According to PBEsol, Ga₃InBNP₄ (Cm, no. 8) has a ρ of 4.568 g cm⁻³, a mean nearest-neighbor separation of 2.079 angstrom, a cell parameter a of 11.96 angstrom, a lattice parameter b of 3.636 angstrom, a lattice constant c of 9.048 angstrom and a cell angle beta (conventional cell) of 119.2 deg. At the r2SCAN level, RhAg8 (I4/mmm) shows a ρ of 10.60 g cm⁻³, a mean nearest-neighbor separation of 2.830 angstrom, a cell parameter a of 8.585 angstrom, a lattice constant c of 4.108 angstrom and an average distance from Ag to its 12 nearest neighbors of 2.879 angstrom. According to r2SCAN, InCdGaZr₅ (Ima2, no. 46) has a ρ of 7.245 g cm⁻³, a mean nearest-neighbor separation of 2.862 angstrom, a cell parameter a of 5.446 angstrom, a lattice parameter b of 11.25 angstrom, a lattice constant c of 11.27 angstrom and an average distance from Cd to its 10 nearest neighbors of 3.076 angstrom. According to r2SCAN, Lu2Sc4Zn5Si (C2/m) has a ρ of 6.415 g cm⁻³, a mean nearest-neighbor separation of 2.863 angstrom, a cell parameter a of 14.33 angstrom, a lattice parameter b of 4.755 angstrom, a lattice constant c of 6.722 angstrom and a cell angle beta (conventional cell) of 90.19 deg. At the PBEsol level, SnGeSe₂Te₂ (P1, no. 1) shows a ρ of 5.300 g cm⁻³, a mean nearest-neighbor separation of 2.485 angstrom, a cell parameter a of 5.847 angstrom, a lattice parameter b of 6.093 angstrom, a lattice constant c of 6.749 angstrom and an average distance from Ge to its 4 nearest neighbors of 2.487 angstrom. According to r2SCAN, Nb₃S (Pm-3n, no. 223) has a ρ of 8.011 g cm⁻³, a mean nearest-neighbor separation of 2.600 angstrom, a cell parameter a of 5.051 angstrom and an average distance from S to its 12 nearest neighbors of 2.823 angstrom. At the r2SCAN level, LaBaSiGe (Cmc2₁, no. 36) shows a ρ of 5.262 g cm⁻³, a mean nearest-neighbor separation of 2.918 angstrom, a cell parameter a of 4.686 angstrom, a lattice parameter b of 14.92 angstrom, a lattice constant c of 6.805 angstrom and an average distance from Si to its 2 nearest neighbors of 2.535 angstrom. According to r2SCAN, LuAu3 (Pmmn) has a ρ of 16.70 g cm⁻³, a mean nearest-neighbor separation of 2.933 angstrom, a cell parameter a of 4.956 angstrom, a lattice parameter b of 6.068 angstrom, a lattice constant c of 5.066 angstrom and an average distance from Lu to its 12 nearest neighbors of 3.000 angstrom. At the r2SCAN level, WMo₃Zr₄Si₄ (C2/m, no. 12) shows a ρ of 7.628 g cm⁻³, a mean nearest-neighbor separation of 2.689 angstrom, a cell parameter a of 5.372 angstrom, a lattice parameter b of 14.33 angstrom, a lattice constant c of 5.368 angstrom and a cell angle beta (conventional cell) of 91.32 deg. According to r2SCAN, Rh₄Co₄W (Cm, no. 8) has a ρ of 11.88 g cm⁻³, a mean nearest-neighbor separation of 2.579 angstrom, a cell parameter a of 11.24 angstrom, a lattice parameter b of 3.671 angstrom, a lattice constant c of 7.916 angstrom and a cell angle beta (conventional cell) of 134.7 deg. At the r2SCAN level, Mn3Pt4Ni4 (Immm) shows a ρ of 13.32 g cm⁻³, a mean nearest-neighbor separation of 2.576 angstrom, a cell parameter a of 2.757 angstrom, a lattice parameter b of 3.513 angstrom, a lattice constant c of 30.38 angstrom and an average distance from Mn to its 12 nearest neighbors of 2.686 angstrom. Experiment gives ZrW2O8 (cubic, P213) a density of 5210 kg/m³. According to PBEsol, zirconium tungstate (ZrW₂O₈) (C2/m, no. 12) has a ρ of 5.217 g cm⁻³, a mean nearest-neighbor separation of 1.828 angstrom, a cell parameter a of 9.674 angstrom, a lattice parameter b of 6.029 angstrom and an average distance from W to its 4 nearest neighbors of 1.806 angstrom.